Calculated properties

[r²SCAN on HSE06 geometries] β-silicon nitride [P6₃/m], Rh(Si), charge -2, spin 3/2, about Cs symmetry, nucleus: N with 3 Si at 1.71 to 1.74 Å, 4.53 Å from the atom with the most spin (remark: in a test radical the isotropic part was over 25% off the all-electron value): isotropic ¹⁴N hyperfine coupling a = 1.55 MHz, axial ¹⁴N hyperfine coupling b (A∥ = a + 2b) = 0.27 MHz
[PBEsol on HSE06 geometries] aluminum nitride, Nᵢ–Ga(Al) complex, charge +2, spin 1/2, about C1 symmetry, nucleus: N with 4 Al at 1.85 to 1.91 Å, 2.85 Å from the atom with the most spin: isotropic ¹⁴N hyperfine coupling a = 4.45 MHz, axial ¹⁴N hyperfine coupling b (A∥ = a + 2b) = 1.65 MHz, quadrupole coupling eQVzz/h of ¹⁴N = 0.28 MHz, net spin on the atom (in its Voronoi cell) = 0.030 electrons
[r²SCAN on HSE06 geometries] hexagonal boron nitride, Si(B)–Si(B) complex, at the measured lattice, charge +1, spin 1/2, about C1 symmetry, nucleus: N with 3 B at 1.44 to 1.45 Å, 3.77 Å from the atom with the most spin (remark: in a test radical the isotropic part was over 25% off the all-electron value): isotropic ¹⁴N hyperfine coupling a = 2.23 MHz, axial ¹⁴N hyperfine coupling b (A∥ = a + 2b) = 0.45 MHz
[PBEsol on HSE06 geometries] Si2N2O [Cmc21], Bi on Si's site, charge 0, spin 1/2, about C1 symmetry, nucleus: N with 2 Si at 1.69 to 1.70 Å and 1 Bi at 2.12 Å, 3.46 Å from the atom with the most spin: isotropic ¹⁴N hyperfine coupling a = 20.2 MHz, axial ¹⁴N hyperfine coupling b (A∥ = a + 2b) = 3.49 MHz, quadrupole coupling eQVzz/h of ¹⁴N = -2.52 MHz, net spin on the atom (in its Voronoi cell) = 0.067 electrons
[r²SCAN on HSE06 geometries] gallium nitride, Mg(Ga)–Al(Ga) complex, charge 0, spin 1/2, about C1 symmetry, nucleus: N with 3 Ga at 1.90 to 1.91 Å and 1 Mg at 2.05 Å, with the most spin (remark: may not be the lowest state of this charge; not fully relaxed; the cell is far too small for this state; in a test radical the isotropic part was over 25% off the all-electron value): isotropic ¹⁴N hyperfine coupling a = 2.49 MHz, axial ¹⁴N hyperfine coupling b (A∥ = a + 2b) = 2.40 MHz